Simulation summary

Formula  Case  Theory  Remark  Final-state Bader charge of Hf, including the core-hole charge [e]
fluorinated monoclinic HfO2(-111) surface (18.3 F/nm²)  surface Hf atom (bonded to 3 O and 4 F, and to F of the adsorbate; 2.2 Å below the adsorbate-free surface's top heavy atom) beside intact adsorbed hexafluorobutadiene, coverage 0.76 per nm²  r²SCAN on r²SCAN+rVV10 geometries  the surface is metastable, as it has a lower form; less sure, as electrons probably drifted into a level that the hole pulls down  2.86